DFT results

1. PtCu3Zn4 intermetallic (Pmma, orthorhombic): r2SCAN+SOC D(E) averaged from about 0.4 eV below to about 0.4 eV above E_F 0.281 states/eV per atom
2. zirconium iron antimonide Zr6FeSb2 (P31m, trigonal): r²SCAN D(E) averaged from about 0.4 eV below to about 0.4 eV above E_F 0.914 states/eV per atom
3. Ni2PdCd4 intermetallic (I4/mmm, tetragonal): PBEsol D(E) averaged from about 0.4 eV below to about 0.4 eV above E_F 0.434 states/eV per atom
4. platinum boride Pt2B (P63/mmc, hexagonal): r²SCAN D(E) averaged from about 0.4 eV below to about 0.4 eV above E_F 0.484 states/eV per atom
5. CaPd6In6 intermetallic (C2/m, monoclinic), neutral missing In atom (v_In) (14-fold site), supercell of 26 atoms: PBEsol D(E) averaged from about 0.4 eV below to about 0.4 eV above E_F 0.459 states/eV per atom
6. tantalum niobium sulfide Ta3NbS8 (R3m, rhombohedral): r2SCAN+D3(BJ) (remark: doubtful: the cells may differ in a second way, such as a distortion that only some of them made, so their differences needn't come from the stated change) D(E) averaged from about 0.4 eV below to about 0.4 eV above E_F 0.571 states/eV per atom, ΔH_mix relative to TaS2 (R3m) and NbS2 (R3m) -5.243 meV per atom
7. Cr2Al3 intermetallic (P4132, cubic): r²SCAN D(E) averaged from about 0.4 eV below to about 0.4 eV above E_F 0.719 states/eV per atom
8. yttrium manganese vanadium silicide YMnVSi2 (I-4m2, tetragonal): PBEsol (remark: doubtful) D(E) averaged from about 0.4 eV below to about 0.4 eV above E_F 0.747 states/eV per atom, spin polarization near the Fermi level 4.27 %, largest local magnetic moment (spin contribution) 1.529 Bohr magnetons
9. Ti4AlCN2 (P63/mmc): LDA D(E) averaged from about 0.4 eV below to about 0.4 eV above E_F 0.429 states/eV per atom
10. LaPd4Ag2 intermetallic (I4/mmm, tetragonal), Cu at the Ag position (Cu_Ag), substitution level 1/8: HSE06 D(E) averaged from about 0.4 eV below to about 0.4 eV above E_F 0.296 states/eV per atom
11. nickel titanium silicide Ni6TiSi4 (P-6m2, hexagonal): PBEsol D(E) averaged from about 0.4 eV below to about 0.4 eV above E_F 0.534 states/eV per atom
12. CrFe2Ni9 (P4/mmm): r²SCAN D(E) averaged from about 0.4 eV below to about 0.4 eV above E_F 0.736 states/eV per atom, spin polarization near the Fermi level -4.41 %, largest local magnetic moment (spin contribution) 3.213 Bohr magnetons
13. RhNiCu6 intermetallic (P4/mmm, tetragonal), Li at the Cu position (Li_Cu) (next to 8 Cu and 4 Rh), substitution level 1/24: PBEsol D(E) averaged from about 0.4 eV below to about 0.4 eV above E_F 0.785 states/eV per atom
14. RhIn2 intermetallic (P4/mmm, tetragonal), Ru at the Rh position (Ru_Rh), substitution level 1/8: HSE12 D(E) averaged from about 0.4 eV below to about 0.4 eV above E_F 0.362 states/eV per atom
15. A15 SnTa3, Cd at the Sn position (Cd_Sn), substitution level 1/8: r2SCAN+SOC D(E) averaged from about 0.4 eV below to about 0.4 eV above E_F 0.989 states/eV per atom
16. Ag8La2Ca2Si7Ge (Imma, orthorhombic), widely separated impurity pair: r²SCAN D(E) averaged from about 0.4 eV below to about 0.4 eV above E_F 0.268 states/eV per atom, pair interaction energy E_int (negative values indicate attraction) -0.001 eV
17. Sr2Zn3InAl4 (P-4m2), neutral Al vacancy (site 2 of 3), 30-atom cell: r²SCAN D(E) averaged from about 0.4 eV below to about 0.4 eV above E_F 0.353 states/eV per atom
18. W2SnTe2S2Se2, sheet: LDA D(E) averaged from about 0.4 eV below to about 0.4 eV above E_F 0.337 states/eV per atom
19. 1T'-tantalum(IV) telluride (C2/m, monoclinic), Sb at the Te position (Sb_Te) (site 3 of 3), substitution level 1/18: rVV10 D(E) averaged from about 0.4 eV below to about 0.4 eV above E_F 0.466 states/eV per atom
20. MgZr3Pt2PdAl2 (Cm), neutral Al vacancy, 27-atom cell: r2SCAN+SOC D(E) averaged from about 0.4 eV below to about 0.4 eV above E_F 0.575 states/eV per atom
21. ScPd5Al4 intermetallic (P4/mmm, tetragonal), Lu at the Sc position (Lu_Sc), substitution level 1/4: r²SCAN D(E) averaged from about 0.4 eV below to about 0.4 eV above E_F 0.403 states/eV per atom
22. tantalum vanadium carbide TaV5C6 (C2/m, monoclinic), neutral missing C atom (Va_C) (site 2 of 2), supercell of 36 atoms: SG4 D(E) averaged from about 0.4 eV below to about 0.4 eV above E_F 0.544 states/eV per atom
23. VCr4Al (F-43m), Fe substituting for Cr, 1 in 16: PBEsol D(E) averaged from about 0.4 eV below to about 0.4 eV above E_F 0.659 states/eV per atom
24. tantalum niobium molybdenum sulfide TaNbMo2S8 (Pmm2, orthorhombic), neutral S self-interstitial (S_i), supercell of 24 atoms: rVV10 D(E) averaged from about 0.4 eV below to about 0.4 eV above E_F 0.227 states/eV per atom